{"compound": "C₁₀H₇Cu₃I₂N₂S", "space_group": "C2/m", "method": "r2SCAN+rVV10", "shear modulus [GPa]": 8.3, "Young's modulus [GPa]": 21.7, "Poisson ratio": 0.31, "density [g/cm³]": 3.21, "hydrostatic bulk modulus [GPa]": 16.1, "universal anisotropy index": 6.7}
{"compound": "Ba₂Eu₂BiSbO", "space_group": "I4mm", "method": "r2SCAN+rVV10", "electrons per atom (filled shells, Sb 5p)": 4.4, "band centre from the Fermi level (filled shells, Sb 5p) [eV]": -2.24, "electrons per atom (filled shells, O 2p)": 4.9, "band centre from the Fermi level (filled shells, O 2p) [eV]": -4.31}
{"compound": "Y₃Pt₄Si₂", "space_group": "C2/m", "method": "r2SCAN", "states at the Fermi level per eV per atom of its element (Y 4d)": 0.52, "states at the Fermi level per eV per atom of its element (Pt 5d)": 0.20, "states at the Fermi level per eV per atom of its element (Si 3p)": 0.40}
{"compound": "Ca3Pd3Tl2Pb", "space_group": "Amm2", "method": "r2SCAN", "resistivity times mean free path along worst axis [×10⁻¹⁶ Ω m²]": 23.8}
{"compound": "Sr₂SnSe₄", "space_group": "P2₁/m", "method": "r2SCAN+rVV10", "mean Bader basin volume (Sr) [Å³]": 20.1, "mean Bader basin volume (Sn) [Å³]": 19.4, "mean Bader basin volume (Se) [Å³]": 37.3}
{"compound": "Bi₂ZrO₅", "space_group": "Pnma", "method": "r2SCAN shifted to the HSE06 gap+SOC", "refractive index at long wavelengths": 2.61, "electronic permittivity": 6.80, "refractive index at 589 nm": 2.80, "birefringence at long wavelengths": 0.186, "birefringence at 589 nm": 0.235, "onset of direct absorption at 1 per μm [eV]": 2.66}
{"compound": "SrIn2", "space_group": "Imma", "method": "r2SCAN", "permittivity at 633 nm (ε1)": 5.0, "permittivity at 633 nm (ε2)": 32}
{"compound": "AgZn₆Ga₂", "space_group": "Immm", "method": "r2SCAN", "shear modulus [GPa]": 36.1, "Young's modulus [GPa]": 93.4, "Poisson ratio": 0.29, "density [g/cm³]": 7.21, "hydrostatic bulk modulus [GPa]": 69.6, "universal anisotropy index": 1.8}
{"compound": "ScVRu2", "space_group": "P4/mmm", "method": "r2SCAN", "calculated band gap [eV]": 0.00}
{"compound": "La₃MgCu₂", "space_group": "P4/mmm", "method": "r2SCAN", "field gradient Vzz (Mg) [×10²¹ V/m²]": -0.05, "field gradient's asymmetry (Mg)": 0.00, "quadrupole coupling size (Mg) [MHz]": 0.221, "highest NQR line (Mg) [MHz]": 0.066, "field gradient Vzz (Cu) [×10²¹ V/m²]": -0.26, "field gradient's asymmetry (Cu)": 0.00}
{"compound": "Sc₁₁Cu₄Al₉", "space_group": "Cmmm", "method": "r2SCAN", "field gradient Vzz (Cu) [×10²¹ V/m²]": 2.06, "field gradient's asymmetry (Cu)": 0.48, "quadrupole coupling size (Cu) [MHz]": 10.9, "highest NQR line (Cu) [MHz]": 5.68}
{"compound": "Mg3Zr", "space_group": "Pm-3m", "method": "r2SCAN", "mean Bader charge (Mg) [e]": 0.96, "mean Bader charge (Zr) [e]": -2.89}
{"compound": "La₃Ni₂In₃", "space_group": "C2/m", "method": "r2SCAN", "width of hyperbolic range [eV]": 0.00, "mean interband ε2 from 800 to 2500 nm": 37}
{"compound": "Hf₂AlGe₃", "space_group": "Amm2", "method": "r2SCAN", "electrons per atom (filled shells, Ge 4p)": 2.8, "band centre from the Fermi level (filled shells, Ge 4p) [eV]": -3.54}
{"compound": "SrHf4(PO4)6", "space_group": "R-3", "method": "r2SCAN", "r2SCAN gap without the coupling [eV]": 5.84}
{"compound": "LiMn₃F₇", "space_group": "Cmcm", "method": "r2SCAN+U", "distance to the next valence band of its spin [eV]": 0.00}
{"compound": "Y₂FeO₅", "space_group": "Pnma", "method": "r2SCAN+U", "calculated band gap [eV]": 0.00}
{"compound": "Mg₅Ir₆Sn", "space_group": "Cmmm", "method": "r2SCAN", "states at Fermi level with spin-orbit coupling [per eV per atom]": 0.46}
{"compound": "TeSe", "space_group": "Fddd", "method": "r2SCAN+rVV10", "energy of formation [eV per atom]": 0.17}
{"compound": "C10H15NO", "space_group": "P21", "method": "r2SCAN+rVV10", "elastic constant (C11) [GPa]": 13.7, "elastic constant (C12) [GPa]": 11.4, "elastic constant (C13) [GPa]": 9.3, "elastic constant (C22) [GPa]": 16.4, "elastic constant (C23) [GPa]": 12.6, "elastic constant (C33) [GPa]": 28.2}
{"compound": "PdCu2Al4", "space_group": "I4/mmm", "method": "r2SCAN", "mean Bader charge (Pd) [e]": -2.79, "mean Bader charge (Cu) [e]": -1.62, "mean Bader charge (Al) [e]": 1.51}
{"compound": "K2NiF4-type Ba₂PbO₄", "method": "r2SCAN", "elastic constant (C11) [GPa]": 170, "elastic constant (C12) [GPa]": 42.2, "elastic constant (C13) [GPa]": 67.5, "elastic constant (C33) [GPa]": 189, "elastic constant (C44) [GPa]": 40.3, "elastic constant (C66) [GPa]": 44.2}
{"compound": "La₂Pt₄AlGe₃", "space_group": "P-4m2", "method": "r2SCAN", "mean Bader charge (La) [e]": 1.65, "mean Bader charge (Pt) [e]": -1.46, "mean Bader charge (Al) [e]": 1.82, "mean Bader charge (Ge) [e]": 0.24}
{"compound": "BaCaAu₂P₂", "space_group": "P-3m1", "method": "r2SCAN", "mean Bader basin volume (Ba) [Å³]": 25.7, "mean Bader basin volume (Ca) [Å³]": 13.3, "mean Bader basin volume (Au) [Å³]": 25.8, "mean Bader basin volume (P) [Å³]": 24.1}